Crystal; Case; Method; Remark; Result
the gas-phase oxidative addition Rh(MeCp) + Si2H6 → Rh(MeCp)(SiH3)2; -; ωB97X-D3(BJ); -; "ΔS_rxn at 298 K and 1 bar -178.4 J/(mol K); ZPE correction to ΔH_rxn 8.9 kJ mol⁻¹"
a-Si3N4 surface bearing 4.3 NH2 groups and 4.3 NH groups per nm²; reaction N-H* + Si2Cl6 → N-Si(SiCl3)Cl2* + HCl, 10 Pa gas pressure, 1.16 nm² cell; transition-state theory on ωB97M-V//r2SCAN+rVV10; "r2SCAN+rVV10 missed its lab check on sticking probabilities; its edge-sharing tetrahedra may be unusually reactive; one patch of a glass that a learned potential made; the adsorbed by-product has given its proton to another atom; the slab has a lower form"; log10 of the back-reaction rate constant in s⁻¹ at 250 °C 5.3